DFT results

formula & symmetry & case & functional & result \\
\hline
Ta2ZnBr6 & C2/m & on the lattice of Ta2CdBr6 & rev-vdW-DF2 & DOS near E$_F$ (about ±0.2 eV) 0.390 states/eV per atom \\
NiCu4Ag4 & I4/mmm & - & SOGGA11 & DOS near E$_F$ (about ±0.2 eV) 0.359 states/eV per atom \\
PbCu$_2$O$_3$ & Cmmm, orthorhombic & - & WC & DOS near E$_F$ (about ±0.2 eV) 0.327 states/eV per atom \\
Ag$_5$Sn$_2$ & P$\bar{1}$, triclinic & -1.6% biaxial strain in the (010) plane & DFT-PBEsol & DOS near E$_F$ (about ±0.2 eV) 0.311 states/eV per atom; strain-induced change in total energy 2.176 meV per atom; avg. in-plane stress (+ = tension) -1.086 GPa \\